## clean Cu(111), surface Cu atom (bonded to 9 Cu, and to Br and Sn of the adsorbate; level with the adsorbate-free surface's top heavy atom; one of 2 alike) beside reacted SnBr4 (split into Br2Sn (on Cu) and 2 × Br (on Cu)), areal coverage of 1.14 per square nanometer
r2SCAN on r2SCAN+rVV10 geometries results
remark: other products may be lower
Bader charge of Cu (ground state): 0.05 e
Bader charge of Cu (with the core hole, counting its charge): 0.56 e
range of the initial-state Cu 2p3/2 shifts over the like atoms (highest less lowest): 0.17 eV